CdGeN2 (space group Pna21) by an optimally tuned hybrid (PBE-based, with a spin-orbit correction) → calculated band gap indirectness (E_dir − E_g) from the optimally tuned hybrid 0.00 eV
hexagonal WMo₂Se₆ (space group #189) by an optimally tuned hybrid (PBE-based, with a spin-orbit correction) → calculated band gap indirectness (E_dir − E_g) from the optimally tuned hybrid 0.00 eV
monoclinic GeSi₂O₆ (space group #5) by an optimally tuned hybrid (PBE-based, with a spin-orbit correction) → calculated band gap indirectness (E_dir − E_g) from the optimally tuned hybrid 0.18 eV
Mg3BeSe4 (space group I-42m) by an optimally tuned hybrid (PBE-based, with a spin-orbit correction) → calculated band gap indirectness (E_dir − E_g) from the optimally tuned hybrid 0.00 eV
orthorhombic LuYAl₂O₆ (space group #31) by an optimally tuned hybrid (PBE-based, with a spin-orbit correction) → calculated band gap indirectness (E_dir − E_g) from the optimally tuned hybrid 0.03 eV
cubic K₂LiTlCl₆ (space group #225) by an optimally tuned hybrid (PBE-based, with a spin-orbit correction) → calculated band gap indirectness (E_dir − E_g) from the optimally tuned hybrid 0.00 eV
cadmium thiogallate (CdGa₂S₄) by an optimally tuned hybrid (PBE-based, with a spin-orbit correction) → calculated band gap indirectness (E_dir − E_g) from the optimally tuned hybrid 0.00 eV
tetragonal MgZn₃Se₄ (space group #121) by an optimally tuned hybrid (PBE-based, with a spin-orbit correction) → calculated band gap indirectness (E_dir − E_g) from the optimally tuned hybrid 0.00 eV
orthorhombic perovskite sodium magnesium hydride by an optimally tuned hybrid (PBE-based) → calculated band gap indirectness (E_dir − E_g) from the optimally tuned hybrid 0.00 eV, short-range HFX fraction α_SR (tuned) 44.9 %, second central moment of the Wannier function used in the tuning procedure 1.32 Å²
orthorhombic LiAlS₂ (lithium aluminum disulfide) (space group #33) by an optimally tuned hybrid (PBE-based) → calculated band gap indirectness (E_dir − E_g) from the optimally tuned hybrid 0.13 eV, short-range HFX fraction α_SR (tuned) 39.2 %, second central moment of the Wannier function used in the tuning procedure 1.84 Å²
triclinic Bi(OH)F₂ (space group #1) by an optimally tuned hybrid (PBE-based, with a spin-orbit correction) → calculated band gap indirectness (E_dir − E_g) from the optimally tuned hybrid 0.22 eV
CaSeO4 (space group I41/a) by an optimally tuned hybrid (PBE-based, with a spin-orbit correction) → calculated band gap indirectness (E_dir − E_g) from the optimally tuned hybrid 0.04 eV
tetragonal LaTeCl (space group #129) by an optimally tuned hybrid (PBE-based, with a spin-orbit correction) → calculated band gap indirectness (E_dir − E_g) from the optimally tuned hybrid 0.00 eV
LaCuS2 (space group P21/c) by an optimally tuned hybrid (PBE-based, with a spin-orbit correction) → calculated band gap indirectness (E_dir − E_g) from the optimally tuned hybrid 0.00 eV
monoclinic LiBeBO₃ (space group #9) by an optimally tuned hybrid (PBE-based) → calculated band gap indirectness (E_dir − E_g) from the optimally tuned hybrid 0.00 eV, short-range HFX fraction α_SR (tuned) 36.2 %, second central moment of the Wannier function used in the tuning procedure 0.88 Å²
rhombohedral Ca₂Mo₃O₈ (space group #160) by an optimally tuned hybrid (PBE-based, with a spin-orbit correction) → calculated band gap indirectness (E_dir − E_g) from the optimally tuned hybrid 0.05 eV